| Crystal | System | Functional | Remark | Result |
|---|---|---|---|---|
| β-Si$_{3}$N$_{4}$(0001) with mixed NH$_{2}$ (6.0 per nm²) and NH (6.0 per nm²) termination | reaction N-H* + VOCl3 → N-VOCl2* + HCl (first ligand exchange), 1.50 nm² simulation cell | HSE06-D3(BJ)//r²SCAN+rVV10 with a ωB97M-V cluster correction | r2SCAN+rVV10 missed its lab check on barriers | activation energy from the adsorbed state 0.59 eV; ΔE$_{TS}$ with reactants at infinite separation as reference -0.52 eV; backward barrier from the adsorbed products 0.46 eV; overall reaction barrier, maximum energy rise from any state to a subsequent state, including product desorption 0.59 eV |
| hydroxylated α-cristobalite SiO$_{2}$(101) (single silanols, 4.9 OH/nm²) | reaction Ga-O-H* + SiMe3(NMe2) → Ga-O-SiMe3* + HNMe2 (next cycle's ligand exchange; following O-H* + GaMe3 → O-GaMe2* + CH4 and then O-GaMe2* + H2O → O-GaMe(OH)* + CH4 and then O-GaMe(OH)* + H2O → O-Ga(OH)2* + CH4; the grafted Ga is bonded to one O and one OH of the surface), computational cell spanning 1.63 nm^2 | HSE06-D3(BJ)//r²SCAN+rVV10 with a ωB97M-V cluster correction | r2SCAN+rVV10 missed its lab check on barriers; a higher saddle may lie on the way; the barrier may be largely the molecule's release from another site; the starting surface has a lower form | activation energy from the adsorbed state 1.41 eV; saddle-point energy relative to the reactant asymptote -0.06 eV; backward activation energy from the adsorbed product complex 1.10 eV |